r2SCAN+rVV10 run on Y4PtS2 (Cmcm) finished: enthalpy of formation = -1.7 eV per atom
r2SCAN+U run on P2-NaCoO2 finished: enthalpy of formation = -1.5 eV per atom